formula; symmetry; case; theory; result; measured
rock-salt barium telluride; Fm-3m; -; r²SCAN+rVV10; E_form -2.1 eV/atom; formation enthalpy -269.6 kJ/mol
cubic GaAcO3; Pm-3m; -; DFT (r2SCAN); "G 113 GPa; Young's modulus 283 GPa"; -
4H-SiC, doped with 10^20.05 cm⁻³ Al, grown at 1600 °C with anion share 0.7; -; -; VASP (PBEsol); "log₁₀ of the free-hole density n_h in cm⁻³ 19.48; acceptor energy level 0.160 eV; supersaturation (μ − μ_sat) -0.0297 eV"; -
WS2: monolayer WS2 with 3 W removed, structure ae8059; -; -; our DFT code (PBEsol); energy relative to the initial configuration 1.15 eV; -
monoclinic CrBrCl2; C2/m; -; r²SCAN+rVV10; E_form -1.4 eV/atom; -
trigonal KNa2AlV2O8; P-3m1; -; DFT (r2SCAN); total magnetic moment per atom 0.0 μ_B/atom; -
boehmite (aluminum oxyhydroxide); Cmc21; -; DD-r²SCANH; energy by which the lowest direct gap exceeds the band gap with the DD-r2SCANH functional 0.00 eV; -
orthorhombic PbSnS3; Pnma; -; hybrid DFT (HSE06); calculated minimum direct band gap 1.64 eV; band gap 1.05 eV (orthorhombic)
monoclinic ScGeO2N; C2/m; -; hybrid DFT (HSE06); calculated VBM–CBM gap 3.3 eV; -
NaW2P3; P63/mmc; (0001) surface, another cut; DFT (PBE); E_surf 1.1 J m⁻²; -
monoclinic GdBrCl2; Cm; -; r²SCAN+rVV10; calculated VBM–CBM gap 3.8 eV; -
orthorhombic BaZn2S3; Cmcm; -; DFT (r2SCAN); E_form -1.4 eV/atom; -
monoclinic Cs2Cu(SH)S; C2/m; -; hybrid DFT (HSE06); calculated minimum direct band gap 2.46 eV; -
tetragonal Pt2Be; I4/mcm; -; DFT (PBE); mean atomic volume 13 Å^3/atom; -
HfO2: polar orthorhombic HfO2 with 1 N, 1 Y and 1 H added, and 1 Hf and 1 O removed, in charge state −1, structure fc2a53; -; -; our DFT code (PBEsol); energy relative to the initial configuration -0.61 eV; -
CaC2-type LuC2; I4/mmm; -; DFT (PBE); mean atomic volume 13 Å^3/atom; -